Simulation summary

Calculations on TiGeSi2O8 (P3m1) with DFT-LDA yield a hole effective mass (harmonic mean over directions) of 1.820 m₀.
With PBE+D3(BJ), we obtain for Sr2N (strontium subnitride) (R-3m) an average DOS within approximately ±0.2 eV of the Fermi level of 0.342 states/eV per atom and an avg. Fermi velocity vF of 4.423 10⁵ m/s.
With DFT (r2SCAN), we obtain for MgHg3Te4 (Cm) (on the lattice of CdHg3Te4) a calculated energy band gap of 0.22 eV.
With SevenNet-0+D3(BJ) (machine-learned potential), we obtain for MgZnF4 (P-421m) a Hill shear modulus of 39.98 GPa, an aggregate Young's modulus Y (VRH) of 105.7 GPa, a c11 of 125.2 GPa, a c12 of 89.80 GPa, a c13 of 73.32 GPa and a c33 of 172.0 GPa.